{"formula": "monoclinic Mg5NbO6", "sg": "C2/m", "xc": "vdW-DF-cx", "remark": "doubtful: a missing or small moment may come from starting with too little spin, or none", "electronic density of states near the Fermi level (within about 0.4 eV) [states/eV per atom]": 0.570}
{"formula": "cubic ordered NiSn1.25Ge0.75", "sg": "P-43m", "case": "+2.4% uniaxial strain along [001], other dimensions held", "xc": "r²SCAN", "electronic density of states near the Fermi level (within about 0.4 eV) [states/eV per atom]": 0.357, "elastic strain energy [meV atom⁻¹]": 5.141, "uniaxial stress (tension positive) [GPa]": 3.720}
{"formula": "orthorhombic W3Zn2CdGa6", "sg": "Fmmm", "xc": "GGA-PBEsol", "electronic density of states near the Fermi level (within about 0.4 eV) [states/eV per atom]": 0.183, "Hill shear modulus [GPa]": 93.96, "isotropic Young's modulus in the Voigt–Reuss–Hill (VRH) scheme [GPa]": 235.8, "Poisson's ratio (Voigt–Reuss–Hill average)": 0.255, "v_L (polycrystal) [km/s]": 5.045, "transverse acoustic velocity v_T in polycrystalline form [km/s]": 2.894}
{"formula": "tetragonal MgCuAs", "sg": "P4/nmm", "xc": "DFT-LDA", "electronic density of states near the Fermi level (within about 0.4 eV) [states/eV per atom]": 0.093}
{"formula": "YTiSi", "sg": "P4/nmm", "xc": "DFT-LDA", "electronic density of states near the Fermi level (within about 0.4 eV) [states/eV per atom]": 1.105}
{"formula": "tetragonal CoRu2Cu", "sg": "P4/mmm", "xc": "r²SCAN", "electronic density of states near the Fermi level (within about 0.4 eV) [states/eV per atom]": 1.163, "spin polarisation near the Fermi level [%]": 5.91, "largest local spin magnetic moment μ_spin [μB]": 1.448}
{"formula": "monoclinic Ta2CrMnCo2", "sg": "C2/m", "xc": "PBEsol+SOC", "electronic density of states near the Fermi level (within about 0.4 eV) [states/eV per atom]": 1.226, "largest local spin magnetic moment μ_spin [μB]": 0.529, "largest magnitude of the atomic orbital moment μ_L [μB]": 0.012, "ΔH_mix relative to Ta2CrMn3 (R-3m) and Ta2CrCo3 (R-3m) [meV atom⁻¹]": -5.209}
{"formula": "trigonal Zr2ScAl9", "sg": "P-3m1", "xc": "GGA-PBEsol", "electronic density of states near the Fermi level (within about 0.4 eV) [states/eV per atom]": 0.369, "Hill shear modulus [GPa]": 68.80, "isotropic Young's modulus in the Voigt–Reuss–Hill (VRH) scheme [GPa]": 168.9, "highest phonon frequency at q = 0 for the cell used in the calculation [cm-1]": 333.9, "ΔH_mix relative to ScAl3 (Pm-3m) and ZrAl3 (Pm-3m) [meV atom⁻¹]": -0.729, "Poisson's ratio (Voigt–Reuss–Hill average)": 0.228}
{"formula": "tetragonal HfSc3Ta4Ga4", "sg": "I4mm", "case": "-1.5% uniaxial strain along [100]", "xc": "DFT-LDA", "electronic density of states near the Fermi level (within about 0.4 eV) [states/eV per atom]": 0.779}
{"formula": "tetragonal Ta8CuRuRh2", "sg": "I4/mmm", "case": "on the lattice of Zr8CuRuRh2", "xc": "r2SCAN+SOC", "electronic density of states near the Fermi level (within about 0.4 eV) [states/eV per atom]": 1.049}
{"formula": "Co2Sn3Si", "sg": "Pn-3m", "xc": "DFT-LDA", "electronic density of states near the Fermi level (within about 0.4 eV) [states/eV per atom]": 0.501, "Hill shear modulus [GPa]": 39.36, "isotropic Young's modulus in the Voigt–Reuss–Hill (VRH) scheme [GPa]": 106.9, "highest phonon frequency at q = 0 for the cell used in the calculation [cm-1]": 253.8, "Poisson's ratio (Voigt–Reuss–Hill average)": 0.358, "v_L (polycrystal) [km/s]": 4.665}
{"formula": "TiNb2", "sg": "I4/mmm", "xc": "r²SCAN", "electronic density of states near the Fermi level (within about 0.4 eV) [states/eV per atom]": 1.536}
{"formula": "cubic ordered Al0.25In0.75Se", "sg": "Pm-3m", "xc": "GGA-PBEsol", "electronic density of states near the Fermi level (within about 0.4 eV) [states/eV per atom]": 0.463, "Hill shear modulus [GPa]": 11.80, "isotropic Young's modulus in the Voigt–Reuss–Hill (VRH) scheme [GPa]": 33.27, "highest phonon frequency at q = 0 for the cell used in the calculation [cm-1]": 153.7, "Poisson's ratio (Voigt–Reuss–Hill average)": 0.410, "v_L (polycrystal) [km/s]": 3.568}
{"formula": "orthorhombic CaAg2Sn2", "sg": "Fmmm", "xc": "vdW-DF2", "electronic density of states near the Fermi level (within about 0.4 eV) [states/eV per atom]": 0.446}
{"formula": "hexagonal HfNbN2", "sg": "P-6m2", "case": "1 + 1 superlattice", "xc": "r2SCAN+SOC", "electronic density of states near the Fermi level (within about 0.4 eV) [states/eV per atom]": 0.345}
{"formula": "Pd2InGaSn2", "sg": "P-4m2", "xc": "HSE", "electronic density of states near the Fermi level (within about 0.4 eV) [states/eV per atom]": 0.324, "highest phonon frequency at q = 0 for the cell used in the calculation [cm-1]": 184.5, "ΔH_mix relative to PdInSn (F-43m) and PdGaSn (F-43m) [meV atom⁻¹]": 7.216}
{"formula": "orthorhombic BaAgSO", "sg": "Pmmm", "xc": "LDA (VWN)", "electronic density of states near the Fermi level (within about 0.4 eV) [states/eV per atom]": 0.487}
{"formula": "NaEuS2", "sg": "R-3m", "xc": "r²SCAN", "electronic density of states near the Fermi level (within about 0.4 eV) [states/eV per atom]": 0.567, "spin polarisation near the Fermi level [%]": 93.10, "largest local spin magnetic moment μ_spin [μB]": 6.359}
{"formula": "Mo3SnS7Te", "sg": "P3m1", "case": "+0.5% uniaxial strain along [1-100]", "xc": "r2SCAN+rVV10", "electronic density of states near the Fermi level (within about 0.4 eV) [states/eV per atom]": 0.082}
{"formula": "spinel MgTi2O4", "case": "+3% biaxial strain in the (110) plane, other dimensions held", "xc": "r2SCAN+rVV10", "electronic density of states near the Fermi level (within about 0.4 eV) [states/eV per atom]": 0.652}
{"formula": "orthorhombic TaCo2B2", "sg": "Fmmm", "xc": "optB86b-vdW", "electronic density of states near the Fermi level (within about 0.4 eV) [states/eV per atom]": 0.592}
{"formula": "orthorhombic Pd6CuAu2Zn3", "sg": "Cmmm", "case": "at 20 GPa", "xc": "GGA-PBEsol", "electronic density of states near the Fermi level (within about 0.4 eV) [states/eV per atom]": 0.276}
{"formula": "tetragonal CoTeO", "sg": "P4/nmm", "xc": "r²SCAN", "electronic density of states near the Fermi level (within about 0.4 eV) [states/eV per atom]": 0.436, "spin polarisation near the Fermi level [%]": -21.83, "largest local spin magnetic moment μ_spin [μB]": 2.455}
{"formula": "rhombohedral Ni5AuSn6", "sg": "R-3", "case": "-2.25% biaxial strain in the (0001) plane, other dimensions held", "xc": "vdW-DF-cx", "electronic density of states near the Fermi level (within about 0.4 eV) [states/eV per atom]": 0.460}